ScCu₃In₂O₆ (P3̄m1)
functional: PET-MAD-S 1.6 (machine-learned potential)
single-crystal elastic constant C44: 20.51 GPa
Poisson's ratio from the Hill-averaged bulk and shear moduli: 0.363
longitudinal acoustic velocity (polycrystalline average): 5.783 km s⁻¹
polycrystalline transverse sound velocity: 2.679 km s⁻¹
Debye temperature (elastic): 378.9 K

Sc4Ga2N (I4/mmm)
functional: r²SCAN
V/N: 19 Å³ per atom